Computed values

r2SCAN + Landauer transport predicts that a NiAl bicrystal (CsCl structure type) with Al atoms replaced by Ta at its Σ9 (221)[1-10] symmetric tilt boundary (areal solute density 1.35 atoms/nm²) (remark: this method missed its lab check on pure metals' clean boundaries; a lower structure may exist; may not be converged) has a ΔγGB (specific resistance change from the clean GB) of 0.050 fΩ m², an AR of 1.16 fΩ m², a mean electron reflection probability of 55.2 % and a Landauer conductance per unit area of 0.4748 ×10¹⁵ S/m².

r2SCAN + Landauer transport predicts that W at the Σ9 (221)[1-10] symmetric tilt grain boundary in bcc Mo (substituting for Mo, 3.36 solute atoms per nm²) (remark: this method missed its lab check on pure metals' clean boundaries; the solute hardly binds there; the solute's site lies off the boundary plane; may not be converged) has a ΔγGB (specific resistance change from the clean GB) of 0 fΩ m², an AR of 0.894 fΩ m², a mean electron reflection probability of 51.7 % and a Landauer conductance per unit area of 0.5786 ×10¹⁵ S/m².